DFT results

compound, symmetry, functional, atomic volume [Å3/atom]
Ir7V, P4/mmm, DFT (PBE), 14.3
AuBr3K, C2/m, r2SCAN meta-GGA, 33.0
BaMn(CO3)2 (barium manganese carbonate), P63/m, r2SCAN+rVV10, 12.8
Br7Rb3V2, Cmmm, r2SCAN+U, 33.2